First-principles data

formula	space group	method	result
EuAsO2Cl	P21/m	HSE06	calculated E<sub>g</sub>^dir 2.43 eV
Sc<sub>2</sub>ZrRh<sub>5</sub>Si<sub>2</sub>	P4/mbm, tetragonal	r²SCAN	ε<sub>2</sub>^inter(3 eV) 16; ε<sub>2</sub>^inter(5 eV) 11